With r²SCAN, we obtain for YNi4Ga6 (P-6m2) an interband part of Im ε(ω) at a photon energy of 0.5 eV of 72, an interband part of Im ε(ω) at a photon energy of 0.75 eV of 53, an interband part of Im ε(ω) at a photon energy of 1 eV of 43, an interband part of Im ε(ω) at a photon energy of 1.25 eV of 27, an interband part of Im ε(ω) at a photon energy of 1.5 eV of 27 and an interband part of Im ε(ω) at a photon energy of 2 eV of 20. With r²SCAN, we obtain for Ni₄La₃Ge₂ (#12) an interband part of Im ε(ω) at a photon energy of 3 eV of 11 and an interband part of Im ε(ω) at a photon energy of 5 eV of 6.8. With r²SCAN, we obtain for NbMgB₄ (#71) an interband part of Im ε(ω) at a photon energy of 3 eV of 10 and an interband part of Im ε(ω) at a photon energy of 5 eV of 9.0. Calculations on YSc5Au6 (Immm) with r²SCAN yield an interband part of Im ε(ω) at a photon energy of 3 eV of 8.0 and an interband part of Im ε(ω) at a photon energy of 5 eV of 7.3. With r²SCAN, we obtain for RhIr2Sn4 (R-3m) an interband part of Im ε(ω) at a photon energy of 3 eV of 14 and an interband part of Im ε(ω) at a photon energy of 5 eV of 10. Calculations on SnZnTi₆ (#187) with r²SCAN yield an interband part of Im ε(ω) at a photon energy of 3 eV of 14 and an interband part of Im ε(ω) at a photon energy of 5 eV of 7.6. Calculations on SrCaNi4Ge2 (P-6m2) with r²SCAN yield an interband part of Im ε(ω) at a photon energy of 0.5 eV of 8.3, an interband part of Im ε(ω) at a photon energy of 0.75 eV of 5.1, an interband part of Im ε(ω) at a photon energy of 1 eV of 5.6, an interband part of Im ε(ω) at a photon energy of 1.25 eV of 10, an interband part of Im ε(ω) at a photon energy of 1.5 eV of 15 and an interband part of Im ε(ω) at a photon energy of 2 eV of 9.2. Calculations on monoclinic Ni₄B₃ with r²SCAN yield an interband part of Im ε(ω) at a photon energy of 0.5 eV of 70, an interband part of Im ε(ω) at a photon energy of 0.75 eV of 46, an interband part of Im ε(ω) at a photon energy of 1 eV of 33, an interband part of Im ε(ω) at a photon energy of 1.25 eV of 24, an interband part of Im ε(ω) at a photon energy of 1.5 eV of 23 and an interband part of Im ε(ω) at a photon energy of 2 eV of 22. With r²SCAN, we obtain for Mg2InSn3 (P4/mmm) an interband part of Im ε(ω) at a photon energy of 3 eV of 8.0 and an interband part of Im ε(ω) at a photon energy of 5 eV of 2.1. Calculations on AlGaCu₂La (#129) with r²SCAN yield an interband part of Im ε(ω) at a photon energy of 3 eV of 7.5 and an interband part of Im ε(ω) at a photon energy of 5 eV of 8.3. With r²SCAN+U, we obtain for Bi₂CeO₄Te (#123) an interband part of Im ε(ω) at a photon energy of 0.5 eV of 2.0, an interband part of Im ε(ω) at a photon energy of 0.75 eV of 3.0, an interband part of Im ε(ω) at a photon energy of 1 eV of 3.0, an interband part of Im ε(ω) at a photon energy of 1.25 eV of 3.9, an interband part of Im ε(ω) at a photon energy of 1.5 eV of 3.4 and an interband part of Im ε(ω) at a photon energy of 2 eV of 5.7. Calculations on Ga₂InAuSr (#44) with r²SCAN yield an interband part of Im ε(ω) at a photon energy of 0.5 eV of 28, an interband part of Im ε(ω) at a photon energy of 0.75 eV of 18, an interband part of Im ε(ω) at a photon energy of 1 eV of 18, an interband part of Im ε(ω) at a photon energy of 1.25 eV of 24, an interband part of Im ε(ω) at a photon energy of 1.5 eV of 33 and an interband part of Im ε(ω) at a photon energy of 2 eV of 18. With r²SCAN, we obtain for Ru₄SrB₄ (#86) an interband part of Im ε(ω) at a photon energy of 3 eV of 19 and an interband part of Im ε(ω) at a photon energy of 5 eV of 9.2. Calculations on NbHf₅C₅ (#12) with r²SCAN yield an interband part of Im ε(ω) at a photon energy of 0.5 eV of 39, an interband part of Im ε(ω) at a photon energy of 0.75 eV of 26, an interband part of Im ε(ω) at a photon energy of 1 eV of 19, an interband part of Im ε(ω) at a photon energy of 1.25 eV of 18, an interband part of Im ε(ω) at a photon energy of 1.5 eV of 17 and an interband part of Im ε(ω) at a photon energy of 2 eV of 17. Calculations on In₈Ag₃Y₃ (#71) with r²SCAN yield an interband part of Im ε(ω) at a photon energy of 3 eV of 17 and an interband part of Im ε(ω) at a photon energy of 5 eV of 5.0. With r²SCAN, we obtain for C15 Cu₂Mg an interband part of Im ε(ω) at a photon energy of 0.5 eV of 120, an interband part of Im ε(ω) at a photon energy of 0.75 eV of 22, an interband part of Im ε(ω) at a photon energy of 1 eV of 11, an interband part of Im ε(ω) at a photon energy of 1.25 eV of 5.3, an interband part of Im ε(ω) at a photon energy of 1.5 eV of 3.0 and an interband part of Im ε(ω) at a photon energy of 2 eV of 9.5. With r²SCAN, we obtain for Sn₂PdMg₆ (#189) an interband part of Im ε(ω) at a photon energy of 3 eV of 15 and an interband part of Im ε(ω) at a photon energy of 5 eV of 3.3. With r²SCAN, we obtain for AgSbSe₂ (silver antimony diselenide) (#141) an interband part of Im ε(ω) at a photon energy of 0.5 eV of 65, an interband part of Im ε(ω) at a photon energy of 0.75 eV of 56, an interband part of Im ε(ω) at a photon energy of 1 eV of 46, an interband part of Im ε(ω) at a photon energy of 1.25 eV of 29, an interband part of Im ε(ω) at a photon energy of 1.5 eV of 17 and an interband part of Im ε(ω) at a photon energy of 2 eV of 21. Calculations on Pd₈Ge₂S (#12) with r²SCAN yield an interband part of Im ε(ω) at a photon energy of 0.5 eV of 67, an interband part of Im ε(ω) at a photon energy of 0.75 eV of 34, an interband part of Im ε(ω) at a photon energy of 1 eV of 23, an interband part of Im ε(ω) at a photon energy of 1.25 eV of 24, an interband part of Im ε(ω) at a photon energy of 1.5 eV of 22 and an interband part of Im ε(ω) at a photon energy of 2 eV of 20. With r²SCAN, we obtain for Zn₅Cu₅Mg₂ (#47) an interband part of Im ε(ω) at a photon energy of 3 eV of 8.5 and an interband part of Im ε(ω) at a photon energy of 5 eV of 4.1. With r²SCAN, we obtain for Ir₂Ni₂V (#12) an interband part of Im ε(ω) at a photon energy of 3 eV of 23 and an interband part of Im ε(ω) at a photon energy of 5 eV of 6.8. With r²SCAN, we obtain for Ni₃ScC (#221) an interband part of Im ε(ω) at a photon energy of 0.5 eV of 75, an interband part of Im ε(ω) at a photon energy of 0.75 eV of 26, an interband part of Im ε(ω) at a photon energy of 1 eV of 17, an interband part of Im ε(ω) at a photon energy of 1.25 eV of 14, an interband part of Im ε(ω) at a photon energy of 1.5 eV of 11 and an interband part of Im ε(ω) at a photon energy of 2 eV of 13. With r²SCAN, we obtain for Pt₄CuS₈ (#166) an interband part of Im ε(ω) at a photon energy of 3 eV of 13 and an interband part of Im ε(ω) at a photon energy of 5 eV of 5.2. With r²SCAN, we obtain for PdH (palladium monohydride) (#225) an interband part of Im ε(ω) at a photon energy of 3 eV of 7.0 and an interband part of Im ε(ω) at a photon energy of 5 eV of 3.0. Calculations on AlAg₂Ca (#62) with r²SCAN yield an interband part of Im ε(ω) at a photon energy of 3 eV of 6.6 and an interband part of Im ε(ω) at a photon energy of 5 eV of 5.2. With r²SCAN, we obtain for Cu₅Ni₆Ge (#71) an interband part of Im ε(ω) at a photon energy of 3 eV of 11 and an interband part of Im ε(ω) at a photon energy of 5 eV of 6.2. With r²SCAN, we obtain for Ga₃RhSc₃ (#12) an interband part of Im ε(ω) at a photon energy of 3 eV of 11 and an interband part of Im ε(ω) at a photon energy of 5 eV of 10. Calculations on Zn₃La₄Ge (#123) with r²SCAN yield an interband part of Im ε(ω) at a photon energy of 0.5 eV of 79, an interband part of Im ε(ω) at a photon energy of 0.75 eV of 47, an interband part of Im ε(ω) at a photon energy of 1 eV of 34, an interband part of Im ε(ω) at a photon energy of 1.25 eV of 32, an interband part of Im ε(ω) at a photon energy of 1.5 eV of 26 and an interband part of Im ε(ω) at a photon energy of 2 eV of 22. With r²SCAN, we obtain for Ni₃YAs₂ (#164) an interband part of Im ε(ω) at a photon energy of 3 eV of 10 and an interband part of Im ε(ω) at a photon energy of 5 eV of 8.3. Calculations on CuTi₃ (#123) with r²SCAN yield an interband part of Im ε(ω) at a photon energy of 0.5 eV of 74, an interband part of Im ε(ω) at a photon energy of 0.75 eV of 51, an interband part of Im ε(ω) at a photon energy of 1 eV of 53, an interband part of Im ε(ω) at a photon energy of 1.25 eV of 42, an interband part of Im ε(ω) at a photon energy of 1.5 eV of 37 and an interband part of Im ε(ω) at a photon energy of 2 eV of 17. With r²SCAN, we obtain for SmFeSi (P4/nmm) an interband part of Im ε(ω) at a photon energy of 3 eV of 10 and an interband part of Im ε(ω) at a photon energy of 5 eV of 9.2. With r²SCAN, we obtain for SrPt2AlSn (P4/nmm) an interband part of Im ε(ω) at a photon energy of 0.5 eV of 70, an interband part of Im ε(ω) at a photon energy of 0.75 eV of 54, an interband part of Im ε(ω) at a photon energy of 1 eV of 33, an interband part of Im ε(ω) at a photon energy of 1.25 eV of 19, an interband part of Im ε(ω) at a photon energy of 1.5 eV of 15 and an interband part of Im ε(ω) at a photon energy of 2 eV of 8.3.